Computed values

A lithium substitutional on zinc (Li(Zn)) in MgZnO2 (Pmc2_1) (an ordered alloy) was studied in r²SCAN, where its shortest Li–O bond length, q = 0 equals 1.91 Å and its off-center distance of the Li dopant, charge state 0 equals 0.19 Å.

Within HSE, a lithium interstitial (Li(i)) in orthorhombic SrBi2Ta2O9 (Cmc2_1) is found to have a shortest Li–O bond length, q = +1 of 1.77 Å.